Simulation summary

r2SCAN run on BeLa2As2Te in P-6m2 finished: electron effective mass = 0.71 m₀
optB88-vdW run on MoWTeSe3 in P1 (remark: doubtful) finished: electron effective mass = 0.59 m₀
r²SCAN+D3(BJ) run on Mo2SSe3 in P-3m1, +0.75% biaxial strain in the (0001) plane (remark: doubtful) finished: electron effective mass = 0.68 m₀
r2SCAN run on TiFeBiPbO6 in Imm2, +3% isotropic strain within the (001) plane finished: electron effective mass = 1.43 m₀